Simulation summary

tetragonal CoPtNi2 (#99) by EAM (force field) → mean atomic volume 12 Å³/atom
rhombohedral PtNiSi4 (#166) by GGA-PBEsol → mean atomic volume 15 Å³/atom
TiNiAl2 (Pmc21), +3% biaxial strain in the (100) plane by GGA-PBEsol → mean atomic volume 15 Å³/atom
CoNiCu (I4mm), +1% biaxial strain in the (100) plane by EAM (force field) → mean atomic volume 11 Å³/atom